A (100) slab of TiIrAl₂ in I-4m2 (7.8 Å thin film) was studied in PBEsol, where its surface formation energy equals 1.97 J/m^2.

A tellurium dopant on a selenium site (Te_{Se}) in zinc blende ZnSe in F-43m (1 out of 16) was studied in HSE06 (remark: doubtful: it includes the strain energy of another functional's geometry), where its substitution energy equals 0.66 eV.

An aluminum dopant on an arsenic site (Al_{As}) (site 2 of 2) in Cs₂Mo₃As₃ in P-6m2 (1 out of 12) was studied in PBEsol, where its DOS within ~0.4 eV of EF equals 0.567 states/eV per atom.

CdMn2Br6 in C2/m was studied in r2SCAN+rVV10, where its theoretical band gap equals 2.74 eV.

An iron dopant on an aluminum site (Fe_{Al}) in nickel(II) aluminate in I4₁/amd (1 out of 8) was studied in r2SCAN (remark: doubtful: it includes the strain energy of another functional's geometry), where its substitution energy equals 3.64 eV.

A neutral Al-on-Ni antisite (site 1 of 3) in CoNi3Al2 in P4mm (24-atom cell) was studied in PBEsol, where its mean outward NN displacement Δr around the defect equals 0.055 Å and its maximum displacement of a host atom from its unrelaxed position equals 0.138 Å.

NdCuAl₃ in I4mm was studied in PBEsol, where its magnetization M equals 0.67 μB/atom.

An aluminum dopant on a zinc site (Al_{Zn}) in SrZnSn in P6₃/mmc (1 out of 8) was studied in PBEsol, where its DOS within ~0.4 eV of EF equals 0.357 states/eV per atom.

A (100) slab of WPtNi₂ in I-4m2 (5.5 Å thin film) was studied in vdW-DF-C09, where its theoretical band gap equals 0.00 eV.

Within rVV10, a two-dimensional crystal of Sn₃ZnO₄ in Amm2 (3-layer) is found to have a hole effective mass (harmonic mean over directions) of 6.067 m_e.

The (110) surface of NiAu2 in I4/mmm (10.0 Å film) was studied in HSE06, where its theoretical band gap equals 0.00 eV.

Within MS1, a neutral magnesium interstitial (Mgᵢ) in MgMnCr₄Se₈ in F-43m (cell size N_atoms = 28) is found to have a net μ_spin per cell of 36 μB and a largest local magnetic moment (spin contribution) of 4.330 μB.